First-principles data

monoclinic HfScTi₂Si₄ (Pm) was studied in PET-OMAD-S (machine-learned potential), where its formation energy per atom equals -0.87 eV atom⁻¹.

orthorhombic TeMoO₆ (Pmm2) was studied in LDA (remark: doubtful: it includes the strain energy of another functional's geometry), where its formation energy per atom equals -1.65 eV atom⁻¹.

Within PBE, Ga5AlPSb5 (Cm) is found to have a formation energy per atom of -0.16 eV atom⁻¹.

Within PBEsol, orthorhombic YVCoAu (Amm2) (remark: doubtful: it includes the strain energy of another functional's geometry) is found to have a formation energy per atom of -0.04 eV atom⁻¹.

Within PBE+D4, tetragonal CaS₂ (I4/mmm) is found to have a formation energy per atom of -1.35 eV atom⁻¹.

trigonal ordered In₀.₂₅Ga₀.₇₅S (P3m1) was studied in LDA (remark: doubtful: it includes the strain energy of another functional's geometry), where its formation energy per atom equals -0.71 eV atom⁻¹.

Within MACE-MPA-0 (machine-learned potential), ZnMn2Se4 (Fd-3m) is found to have a formation energy per atom of -0.53 eV atom⁻¹.

trigonal ordered In₀.₅Ga₀.₅As₀.₇₅Sb₀.₂₅ (P3m1) was studied in PBE, where its formation energy per atom equals -0.19 eV atom⁻¹.

Within PBE, monoclinic ordered Mo₀.₇₅W₀.₂₅O₂ (P2/m) (remark: doubtful: it includes the strain energy of another functional's geometry) is found to have a formation energy per atom of -1.86 eV atom⁻¹.

Within LDA, tetragonal Pb₂ScTaO₆ (P4/mmm) is found to have a formation energy per atom of -2.68 eV atom⁻¹.

orthorhombic Mo₃ReS₈ (Imm2) was studied in LDA, where its formation energy per atom equals -1.11 eV atom⁻¹.

Within LDA, trigonal GeBi₂Ga₂Te₇ (P3̄m1) (remark: doubtful: it includes the strain energy of another functional's geometry) is found to have a formation energy per atom of -0.10 eV atom⁻¹.

Within PBEsol, rhombohedral LaWAs₃ (R3̄c) is found to have a formation energy per atom of -0.36 eV atom⁻¹.

Within PBE, cubic CuCr₄AlS₈ (F4̄3m) is found to have a formation energy per atom of -0.76 eV atom⁻¹.

tetragonal ordered CrSe₀.₂₅Te₀.₇₅ (P4mm) was studied in LAK (remark: not the ground state; doubtful: it includes the strain energy of another functional's geometry), where its formation energy per atom equals 0.27 eV atom⁻¹.

HfTiMo2N4 (Pmm2) was studied in SevenNet-0 (machine-learned potential), where its formation energy per atom equals -0.96 eV atom⁻¹.

Within SCAN, trigonal CaMg₂As₂ (P3̄m1) is found to have a formation energy per atom of -1.09 eV atom⁻¹.

Within SCAN, monoclinic HfWN (Cm) (remark: doubtful: it includes the strain energy of another functional's geometry) is found to have a formation energy per atom of -0.84 eV atom⁻¹.

tetragonal La₂RuAlO₆ (P4/mmm) was studied in LAK (remark: doubtful: it includes the strain energy of another functional's geometry), where its formation energy per atom equals -2.98 eV atom⁻¹.

In2TeSe (R3m) was studied in RPBE (remark: doubtful: it includes the strain energy of another functional's geometry), where its formation energy per atom equals -0.39 eV atom⁻¹.

Hf3Ti2Se6Te4 (P3m1) was studied in vdW-DF (remark: doubtful: it includes the strain energy of another functional's geometry), where its formation energy per atom equals -1.03 eV atom⁻¹.

LiH2AlCO5 (Imma) was studied in LDA, where its formation energy per atom equals -2.18 eV atom⁻¹.

Within r²SCAN, tetragonal BiYO₂Te (I4mm) is found to have a formation energy per atom of -2.11 eV atom⁻¹.

rhombohedral ordered Sn₀.₂Ge₀.₄Si₀.₄ (R3m) was studied in PET-OMAD-S (machine-learned potential), where its formation energy per atom equals 0.09 eV atom⁻¹.